According to MACE-MPA-0 (machine-learned potential), WFe2Al(110) (space group Fm-3m) (t_film = 8.3 Å) (remark: not the ground state) has a surface energy σ of 2.26 J m⁻².
According to vdW-DF-cx, Zr2Si (space group I4/mcm) (remark: doubtful: it includes the strain energy of another functional's geometry) has an E_f of -0.84 eV atom⁻¹. As measured, it has a formation enthalpy of -210 kJ/mol (298 K).
At the GGA-PBE level, the (110) surface of ScGa (space group Pm-3m) (14.2 Å film) shows a surface energy σ of 1.14 J m⁻².
At the GGA-PBEsol level, Mg2TiGeO6 (space group R3) shows a reciprocal of the direction-averaged inverse hole effective mass of 1.541 m₀, a Γ-point frequency of the computational cell's topmost phonon branch of 693.8 cm-1 and a ΔH_mix relative to MgTiO3 (R-3) and MgGeO3 (R-3) of 25.17 meV atom⁻¹.
According to GGA-PBEsol, Pb_Ga (site 2 of 3) in Ga3AlS6 (space group R3) (1 in every 9 substituted) (remark: doubtful) has a total spin moment ms of the cell of 0.248 μB and a largest local magnetic moment (spin contribution) of 0.034 μB.
At the r²SCAN level, pyrite-type PdAs2(001) (t_film = 11.9 Å) (remark: doubtful) shows a D(E) averaged from about 0.2 eV below to about 0.2 eV above EF of 0.176 states/eV per atom.
According to r2SCAN+D3(BJ)-ATM, Li2VAlO4(100) (space group Pmmn) (t_film = 4.0 Å) has a magnetization M of 0.25 μB per atom.
At the HSE06@PBE level, a 2D slab of ZrPtS2Se2 (space group Pm) (1L) shows a theoretical E_gap of 1.16 eV.
At the GGA-PBEsol level, FeRu (space group C2/m) shows a mean interatomic distance between ruthenium and its 12 nearest neighbouring atoms of 2.553 angstrom and a mean interatomic distance between iron and its 12 nearest neighbouring atoms of 2.543 angstrom.
According to revTPSS, RhTaO4(110) (space group I41md) (t_film = 9.5 Å) has an electron affinity of 5.83 eV.
According to PET-OMat-S (machine-learned potential), a neutral H interstitial in VMoN2 (space group P-3m1) (36-atom cell, from the pure elements) has a formation enthalpy of 1.97 eV.
At the SevenNet-l3i5+D3(BJ) (machine-learned potential) level, neutral P_i in Ga2PAs (space group R3m) (32-atom supercell, elemental reference states) shows a formation enthalpy of 2.60 eV.
According to rVV10, neutral Va_Te (site 2 of 4) in WMoTe4 (space group P21/m) (supercell of 24 atoms) has a mean outward NN displacement Δr around the defect of 0.097 angstrom and a maximum host-atom displacement of 0.149 angstrom.
According to GGA-PBEsol, neutral Mg_Ge in Mg2SnGeO6 (space group R3) (supercell of 40 atoms) has a total spin moment ms of the cell of 1.999 μB and a largest local magnetic moment (spin contribution) of 0.171 μB.
At the PBEsol+D3(BJ) level, AlSb (space group Cmc21) (under +0.5% of biaxial strain in the (11-20) plane) shows a theoretical width of the largest electronic gap close to EF of 0.957 eV and a theoretical E_LUMO − E_HOMO of 0.957 eV. As measured, unstrained AlSb (zincblende, F-43m) has a band gap of 1.58 eV (300 K).
At the PET-OMat-S+D3(BJ) (machine-learned potential) level, Nb_Zr in ZrO2 (space group P42/nmc) (1 in every 8 substituted) shows a ΔE_sub of 3.47 eV.
At the HSE06@PBE level, a 2D slab of BiSbTe3 (space group R3m) (3 layers thick) (remark: doubtful) shows an electron affinity of 4.16 eV.
According to HSE06@PBE, zincblende MgSe(110) (t_film = 12.6 Å) has an electron affinity of 3.18 eV.
At the r2SCAN+rVV10 level, Sc4InN5(001) (space group I4/m) (t_film = 6.8 Å) (remark: doubtful: it includes the strain energy of another functional's geometry) shows a surface energy σ of 1.47 J m⁻².
According to HSE, HfTiBr5Cl3 (space group P1) has a theoretical E_gap of 2.80 eV.
According to PET-OMat-S (machine-learned potential), neutral Au_Sb in pyrite-type AuSb2 (Au-rich case, periodic cell with 24 atoms) has a formation enthalpy of 0.40 eV.
According to GGA-PBEsol, IrPtGeSi (space group Pmn21) has an E_f of -0.62 eV atom⁻¹.
According to GGA-PBEsol, hexagonal close-packed Zr(11-20) (t_film = 8.0 Å) has a work function φ of 3.16 eV. In experiments on Zr (P63/mmc), the work function is 3.9 eV (thermionic emission).
At the GGA-PBEsol level, AuSe(010) (space group C2/m) (t_film = 3.7 Å) shows a D(E) averaged from about 0.2 eV below to about 0.2 eV above EF of 0.216 states/eV per atom.
At the DFT-LDA level, HfZr(11-20) (space group P-6m2) (t_film = 9.7 Å) shows a work function φ of 2.87 eV.
According to PBEsol0, monoclinic NaOH (space group P21/m) has a theoretical width of the largest electronic gap close to EF of 5.446 eV and a theoretical E_LUMO − E_HOMO of 5.446 eV.
At the GGA-PBEsol level, InGaN2 (space group R-3m) shows an E_f of 0.06 eV atom⁻¹.
According to MACE-MPA-0 (machine-learned potential), TiBiAlRuO6 (space group R3) has a compression modulus of 165 GPa.
According to GGA-PBE, the (110) surface of Fe2CoAu (space group Pmmm) (4.3 Å film) has a surface energy σ of 1.46 J m⁻².
According to r²SCAN, Te_Sb (next to 2 Al and 2 Ga) in Ga3AlP2Sb2 (space group Cm) (1 in every 8 substituted) has a length of lattice vector a of 15.12 angstrom, a b-axis lattice constant of 4.132 angstrom, a unit cell dimension c of 7.085 angstrom, an avg. dopant–NN distance (4 neighbors) of 2.711 angstrom and a ΔV_atom/V_atom of 0.469 %.
At the r²SCAN level, Hf2ZrGeO8 (space group P2/m) shows a length of lattice vector a of 4.719 angstrom, a b-axis lattice constant of 3.158 angstrom and a unit cell dimension c of 9.476 angstrom.
According to GGA-PBEsol, CrMo3C2N2(11-20) (space group P-3m1) (t_film = 4.2 Å) has a work function φ of 4.17 eV.